When an Ir atom (bonded to 9 C) of intact adsorbed (1,5-cyclooctadiene)(ethylcyclopentadienyl)iridium on Ir(111), with a quarter layer of O in fcc hollows (2×2) (coverage 0.98 per nm²) is calculated with PBEsol ΔSCF on r²SCAN+rVV10 geometries (remark: not checked against measurements; less sure for a transition metal in a compound), the core-level Ir 4f7/2 binding-energy shift (relative to Ir bonded to 9 C in gaseous Ir(EtCp)(cod), after adding the adsorbate-free surface's work function) is 0.75 eV. We ran r²SCAN ΔSCF on r²SCAN+rVV10 geometries on an Ir atom (bonded to 5 C, and to 4 Cu of the surface) of intact adsorbed (1,3-cyclohexadiene)(methylcyclopentadienyl)iridium on pristine copper (111) substrate (coverage 0.67 per nm²) (remark: not checked against measurements; partly dissociated, with a bond stretched by over 18%; less sure for a transition metal in a compound) and found that its core-level Ir 4f7/2 binding-energy shift (relative to Ir bonded to 9 C in gaseous Ir(MeCp)(chd), after adding the adsorbate-free surface's work function) is -1.17 eV, its initial-state part of the Ir 4f7/2 shift (relative to Ir bonded to 9 C in gaseous Ir(MeCp)(chd), after adding the adsorbate-free surface's work function) is 1.45 eV and its final-state (screening) part of the Ir 4f7/2 shift (relative to Ir bonded to 9 C in gaseous Ir(MeCp)(chd), after adding the adsorbate-free surface's work function) is -2.62 eV. When an Ir atom (in a molecule with no bond to the surface; bonded to 9 C) of intact adsorbed (1,3-cyclohexadiene)(methylcyclopentadienyl)iridium on hydroxylated α-cristobalite SiO$_2$(101) (single silanols, 4.9 OH/nm²) (coverage 0.61 per nm²) is calculated with r²SCAN ΔSCF on r²SCAN+rVV10 geometries (remark: not checked against measurements; less sure for a transition metal in a compound), the core-level Ir 4f7/2 binding-energy shift (relative to Ir bonded to 9 C in gaseous Ir(MeCp)(chd)) is 0.12 eV, the initial-state part of the Ir 4f7/2 shift (relative to Ir bonded to 9 C in gaseous Ir(MeCp)(chd)) is 0.72 eV and the final-state (screening) part of the Ir 4f7/2 shift (relative to Ir bonded to 9 C in gaseous Ir(MeCp)(chd)) is -0.60 eV.